Computed values

Crystal, Space group, Functional, Result
Ba2HTeO6, P1, r2SCAN, electron effective mass mn* (density of states) 14 m_0; CB effective density of states at 300 K 1.3e+21 cm^-3; ΔE to next CB (same spin) 2.78 eV; hole mass 4.1 m_0; hole DOS effective mass 6.2 m_0; effective DOS Nv (T = 300 K) 3.9e+20 cm^-3
Ba3RhC3N3, "P63/m, hexagonal", r2SCAN, electron effective mass mn* (density of states) 0.79 m_0; CB effective density of states at 300 K 1.8e+19 cm^-3; energy difference between the first and second conduction bands 0.55 eV; hole mass 1.7 m_0; hole DOS effective mass 4.8 m_0; effective DOS Nv (T = 300 K) 2.6e+20 cm^-3
OsLi6O6, "R-3, rhombohedral", r2SCAN, electron effective mass mn* (density of states) 7.4 m_0; CB effective density of states at 300 K 5e+20 cm^-3; ΔE to next CB (same spin) 0.58 eV; hole mass 6.7 m_0; hole DOS effective mass 8.4 m_0; effective DOS Nv (T = 300 K) 6.1e+20 cm^-3
Hf2YF11, "Ibam, orthorhombic", r2SCAN, electron effective mass mn* (density of states) 1.3 m_0; CB effective density of states at 300 K 3.7e+19 cm^-3; energy difference between the first and second conduction bands 0.02 eV; hole mass 9.0 m_0; hole DOS effective mass 10 m_0; effective DOS Nv (T = 300 K) 7.9e+20 cm^-3
PbMgRbCs, "P21/m, monoclinic", r2SCAN, electron effective mass mn* (density of states) 0.14 m_0; CB effective density of states at 300 K 1.3e+18 cm^-3; energy difference between the first and second conduction bands 0.14 eV; hole mass 2.2 m_0; hole DOS effective mass 5.4 m_0; effective DOS Nv (T = 300 K) 3.2e+20 cm^-3
InZnLaS3, "Pnma, orthorhombic", r2SCAN, electron effective mass mn* (density of states) 0.70 m_0; CB effective density of states at 300 K 1.5e+19 cm^-3; energy difference between the first and second conduction bands 0.14 eV; hole mass 0.71 m_0; hole DOS effective mass 0.71 m_0; effective DOS Nv (T = 300 K) 1.5e+19 cm^-3
HfNa4Te4, "I-42m, tetragonal", r²SCAN+rVV10, electron effective mass mn* (density of states) 1.4 m_0; CB effective density of states at 300 K 4.1e+19 cm^-3; energy difference between the first and second conduction bands 0.26 eV; hole mass 3.6 m_0; hole DOS effective mass 4.9 m_0; effective DOS Nv (T = 300 K) 2.8e+20 cm^-3
RaTl2S2, "R-3m, rhombohedral", r²SCAN+rVV10, electron effective mass mn* (density of states) 1.6 m_0; CB effective density of states at 300 K 5e+19 cm^-3; energy difference between the first and second conduction bands 0.57 eV; hole mass 0.45 m_0; hole DOS effective mass 0.44 m_0; effective DOS Nv (T = 300 K) 7.2e+18 cm^-3
CrNa2Cl2F2, "P-1, triclinic", r²SCAN+U, electron effective mass mn* (density of states) 3.9 m_0; CB effective density of states at 300 K 1.9e+20 cm^-3; ΔE to next CB (same spin) 1.01 eV; hole mass 7.1 m_0; hole DOS effective mass 14 m_0; effective DOS Nv (T = 300 K) 1.3e+21 cm^-3
TaLaSr2O6, "C2/m, monoclinic", r2SCAN, electron effective mass mn* (density of states) 1.1 m_0; CB effective density of states at 300 K 2.7e+19 cm^-3; energy difference between the first and second conduction bands 0.36 eV; hole mass 3.6 m_0; hole DOS effective mass 4.2 m_0; effective DOS Nv (T = 300 K) 2.1e+20 cm^-3
BiSr2Cs2Sb, "P4mm, tetragonal", r²SCAN+rVV10, electron effective mass mn* (density of states) 0.22 m_0; CB effective density of states at 300 K 2.6e+18 cm^-3; energy difference between the first and second conduction bands 0.38 eV; hole mass 1.5 m_0; hole DOS effective mass 1.7 m_0; effective DOS Nv (T = 300 K) 5.6e+19 cm^-3
Ce2PbCs2Se6, "C2/m, monoclinic", r²SCAN+rVV10, electron effective mass mn* (density of states) 24 m_0; CB effective density of states at 300 K 2.9e+21 cm^-3; energy difference between the first and second conduction bands 0.00 eV; hole mass 3.4 m_0; hole DOS effective mass 6.1 m_0; effective DOS Nv (T = 300 K) 3.8e+20 cm^-3
BiZn2O2(PO4), Pnma, r2SCAN, electron effective mass mn* (density of states) 2.3 m_0; CB effective density of states at 300 K 8.8e+19 cm^-3; energy difference between the first and second conduction bands 0.00 eV; hole mass 1.4 m_0; hole DOS effective mass 2.1 m_0; effective DOS Nv (T = 300 K) 7.4e+19 cm^-3
ZnLi10P4S16, "P1, triclinic", r2SCAN, electron effective mass mn* (density of states) 2.5 m_0; CB effective density of states at 300 K 1e+20 cm^-3; energy difference between the first and second conduction bands 0.05 eV; hole mass 2.1 m_0; hole DOS effective mass 1.9 m_0; effective DOS Nv (T = 300 K) 6.6e+19 cm^-3
Cr2Fe3Si3O12, "Cc, monoclinic", r²SCAN+U, electron effective mass mn* (density of states) 18 m_0; CB effective density of states at 300 K 1.9e+21 cm^-3; ΔE to next CB (same spin) 0.00 eV; ΔE from CBM to opposite-spin CBM 0.15 eV; hole DOS effective mass 22 m_0; effective DOS Nv (T = 300 K) 2.6e+21 cm^-3
NaCa2IO6, P21/c, r2SCAN, electron effective mass mn* (density of states) 0.73 m_0; CB effective density of states at 300 K 1.6e+19 cm^-3; energy difference between the first and second conduction bands 0.49 eV; hole mass 18 m_0; hole DOS effective mass 25 m_0; effective DOS Nv (T = 300 K) 3.1e+21 cm^-3